Computed values

| formula | space group | system | method | result |
|---|---|---|---|---|
| alpha-quartz silica | No. 154 | oxygen–silicon divacancy ($\mathrm{V_{O}}$–$\mathrm{V_{Si}}$), charge -1, spin 1/2, about C1 symmetry, nucleus: O with 1 Si at 1.59 Å, with the most spin | hybrid DFT (HSE06) | isotropic ¹⁷O hyperfine coupling a -63.5 MHz; axial ¹⁷O hyperfine coupling b (A∥ = a + 2b) -75.8 MHz; quadrupole coupling eQVzz/h of ¹⁷O -7.77 MHz; field-gradient asymmetry η 0.70; net spin on the atom (in its Voronoi cell) 0.491 electrons; net s spin on the atom (in its PAW sphere) 0.011 electrons |
| monoclinic hafnium oxide | - | Mo substitutional on Hf ($\mathrm{Mo_{Hf}}$), charge 0, spin 1, about C1 symmetry, nucleus: O with 1 Mo at 2.01 Å and 2 Hf at 2.06 to 2.15 Å, 2.01 Å from the atom with the most spin | PBEsol on HSE06 geometries | isotropic ¹⁷O hyperfine coupling a -0.39 MHz; axial ¹⁷O hyperfine coupling b (A∥ = a + 2b) -2.61 MHz; quadrupole coupling eQVzz/h of ¹⁷O -2.14 MHz; net spin on the atom (in its Voronoi cell) 0.059 electrons |